Computed values

## bixbyite-structure Y2O3(111) after fluorination, 9.3 F·nm⁻², etch step *YF3 + *O + HF(g) + H2O(g) → *YF3-F + *O-H + H2O(g) (HF splitting its H-F bond over YF3 and O, with H2O as the proton's relay), periodic slab with a lateral area of 1.94 nm²
transition-state theory on HSE06-D3(BJ)//r²SCAN+rVV10 results
remark: not checked against measurements; the products lie above the transition state; the surface has many forms, and lower ones may exist
log10 of the rate constant of crossing the barrier in s⁻¹ (from the adsorbed state, 25 °C): -2.3
log10 of the rate constant of crossing the barrier in s⁻¹ (from the adsorbed state, 250 °C): 4.0
log10 of the rate constant of crossing the barrier in s⁻¹ (from the adsorbed state, 600 °C): 7.3